{"formula": "α-cristobalite SiO2(101) slab bearing 4.9 single silanols (≡Si-OH) per square nanometer of surface", "case": "band of the Si-O stretch of O bonded to Hf and Si (mixed with the Hf-O stretch of O bonded to Hf and Si; one mode per cell) at the reacting site after the step O-H* + HfCl4 → O-HfCl3* + HCl, 1.6 nm² per periodic cell", "xc": "rev-vdW-DF2", "remark": "not checked against measurements; the product may have lower forms", "per-cell infrared absorption intensity for light polarized normal to the surface [km/mol]": 360}
{"formula": "β-Si3N4(0001) with 6.0 NH2 and 6.0 NH per nm²", "case": "band of the antisymmetric Si-N stretch of NH bonded to two Si (one mode per cell) at the reacting site after the step N-H* + SiMe2(NMe2)2 → N-SiMe2(NMe2)* + HNMe2, 1.5 nm² cell", "xc": "rev-vdW-DF2", "remark": "not checked against measurements; the product may have lower forms", "per-cell infrared absorption intensity for light polarized normal to the surface [km/mol]": 120}
{"formula": "hydroxylated monoclinic HfO2(-111), with 2.3 terminal OH and 2.3 bridging OH per nm²", "case": "band of the antisymmetric C-H stretch of CH3 bonded to N (the higher in wavenumber of 2 such; 2 modes per cell) at the reacting site after the step O-H* + SiMe2(NMe2)2 → O-SiMe2(NMe2)* + HNMe2, 1.3 nm² cell", "xc": "PBEsol", "remark": "not checked against measurements; the product may have lower forms", "per-cell infrared absorption intensity for light polarized normal to the surface [km/mol]": 0.3}
{"formula": "amorphous Al2O3 slab bearing 7.2 OH per square nanometer of surface", "case": "band of the symmetric C-H stretch of CH3 bonded to Si (3 modes per cell) at the reacting site after the step O-H* + SiMe3(NMe2) → O-SiMe3* + HNMe2, 1.1 nm² per periodic cell", "xc": "PBEsol", "remark": "not checked against measurements; one small patch, and a learned potential made the glass; the product may have lower forms; rough, from few k-points", "total in-plane IR intensity per cell (both components added) [km/mol]": 24}